{"compound": "SrNiN", "space_group": "Pnma, #62", "method": "PBEsol", "density [g/cm³]": 5.12, "energy above competing phases [meV/atom]": 75, "states at Fermi level [per eV per atom]": 0.31}
{"compound": "Sr2ZnO2(SeO4)", "space_group": "I4/mcm, #140", "method": "r²SCAN", "density [g/cm³]": 4.91, "energy above competing phases [meV/atom]": 66, "cohesive energy [eV/atom]": 4.44}
{"compound": "ZnAu3GaSe4", "space_group": "P2/m, #10", "method": "r2SCAN+rVV10", "density [g/cm³]": 8.22, "energy above competing phases [meV/atom]": 58, "cohesive energy [eV/atom]": 3.35, "states at Fermi level [per eV per atom]": 0.08}
{"compound": "NaLiCuOF2", "space_group": "P1, #1", "method": "r²SCAN", "density [g/cm³]": 3.94, "energy above competing phases [meV/atom]": 56}
{"compound": "HgTeS3", "space_group": "R3c, #161", "method": "r²SCAN", "density [g/cm³]": 4.98, "energy above competing phases [meV/atom]": 102, "cohesive energy [eV/atom]": 2.31}
{"compound": "CuIn3Te5", "space_group": "P63/mmc", "method": "r2SCAN+rVV10", "density [g/cm³]": 6.46, "energy above competing phases [meV/atom]": 155, "cohesive energy [eV/atom]": 2.96, "states at Fermi level [per eV per atom]": 0.50, "measured": "CuIn3Te5 (sphalerite, F-43m): density = 5.94 g/cm³ (experimental, not X-ray)"}
{"compound": "Sn3Si", "space_group": "P2221, #17", "method": "r²SCAN", "density [g/cm³]": 5.13, "energy above competing phases [meV/atom]": 69, "cohesive energy [eV/atom]": 3.54, "states at Fermi level [per eV per atom]": 0.02}
{"compound": "TaReIr", "space_group": "I41/amd, #141", "method": "r²SCAN", "density [g/cm³]": 20.01, "energy above competing phases [meV/atom]": 182, "cohesive energy [eV/atom]": 7.93, "states at Fermi level [per eV per atom]": 0.74}